Computed values

Pd3In7 (space group Im-3m), Pd 3d level, reference: palladium, in space group 225 by r2SCAN meta-GGA -> binding energy relative to the Fermi level 336.72 eV, shift in binding energy 1.64 eV, initial-state contribution to the core-level shift 0.90 eV, core-level shift due to final-state effects 0.74 eV